Formula	Case	Functional	Remark	Energy relative to AbA BcB stacking [meV per unit cell]
bilayer of H-WSeTe (Te-W-Se from the bottom) on H-WSeTe (Se-W-Te from the bottom) midway between AbA BcB and AbA CaC stacking	sites labeled bottom to top, uppercase for anions and lowercase for cations	HSE06-D3(BJ) on r2SCAN+rVV10 geometries	not checked against measurements; sensitive to the layer spacing, which this method didn't relax	35.67